DFT results

Crystal & Case & Method & Remark & d$_{TS}$(H–F) of the bond formed in the reaction [Å] & d$_{TS}$(Mo–Si) of the bond formed in the reaction [Å] & d$_{TS}$(Si–H) of the bond cleaved in the reaction [Å] & Lower bound on the imaginary frequency of the transition state [1/cm] \\
\hline
(0001)-oriented 4H-SiC whose topmost Si atoms each carry one chemisorbed H & reaction Si-H* + MoF6 → Si-MoF5* + HF, 0.98 nm² supercell & r²SCAN+rVV10 & its electronic state is in doubt; on the hexagonally stacked one of this polytype's two terraces & 0.99 & 3.64 & 2.28 & 32 \\